Computed values

Calculations on the Va_O–Va_O center in ferroelectric orthorhombic HfO2 (charge +1, spin 1/2, on the O site with 3 Hf at a mean 2.10 Å and the O site with 4 Hf at a mean 2.18 Å, about C1 symmetry, nucleus: Hf with 5 O at 2.01 to 2.20 Å, 3.92 Å from the atom with the most spin) with PBEsol on HSE06 geometries (remark: hardly checked against measurements for such a metal; the electron may be partly the host's own; the orbital term is left out, and may be large; the isotropic part lacks core polarization) yield a ¹⁷⁷Hf Fermi contact hyperfine interaction of -12.3 MHz and a ¹⁷⁷Hf anisotropic hyperfine parameter b (A∥ = a + 2b) of 6.72 MHz. Calculations on initially bare Cu(111), after adsorbing 13.7 O per nm² (0.66 nm² cell) with rev-vdW-DF2//r2SCAN+rVV10 (remark: a rebuilt layer, which a real surface needn't reach; r2SCAN+rVV10 missed its lab check on level shifts) yield a surface work function of 5.41 eV and a modification-induced work function change, ΔΦ of 0.35 eV. With DFT (PBEsol), we obtain for interstitial O in a stack of amorphous Al2O3 between Mo(110) electrodes with 6.2 more O per nm² (1.1 Å from the electrode's outer plane at interface 2, 8.9×10¹³ per cm²) (remark: one site in one model) an electrons donated by the defect to the electrode (Bader) of -0.99 and an oxygen Bader charge of -1.29 e. Calculations on a Ca_Al center in corundum (Al2O3) with DD-RSH-CAM (remark: a lower state may be missing; a charge may not be stable; the host's gap may be too wide; this method missed its lab check) yield a (0/-) charge transition level above the VBM of 2.18 eV and a (0/-) charge transition level below the CBM of 7.80 eV. Calculations on the gas-phase dissociative electron attachment e⁻ + C6H5Cl → Ph + Cl⁻ (parent molecule: chlorobenzene) with ωB97M-V//ωB97X-D3(BJ) (remark: not checked against measurements) yield a reaction threshold energy from thermochemistry at 0 K of 0.62 eV. Calculations on a Ga atom (bonded to 5 O at 1.88 to 2.01 Å) in amorphous In-Ga-Zn oxide (In:Ga:Zn = 3:1:1) (defect-free, quenched sample 3) with DFT (r2SCAN) (remark: such values missed their lab check; a learned potential made the glass) yield a nuclear quadrupole coupling constant C_Q of ⁷¹Ga of -11.4 MHz and an asymmetry parameter η of the electric field gradient tensor of 0.70. Calculations on the H-elimination step cyclo[CH2CH2CH2CH2CH2CH2]* → cyclo[CH2CH2CH2CH2CH2CH]* + H* on an Ru(10-15) slab with rev-vdW-DF2 (remark: not checked against measurements) yield a ΔE of reaction with adsorbates at infinite separation of -0.34 eV. Calculations on the gas-phase reaction SiFI3 → SiFI + I2 with transition-state theory on ωB97M(2)//PBE0-D3(BJ) with Lindemann falloff (remark: the same calculation in ωB97M-V missed its lab check on main-group rates) yield a common logarithm of the gas-phase rate coefficient in s⁻¹ at 300 °C, N2 pressure 100 Pa of -15.9.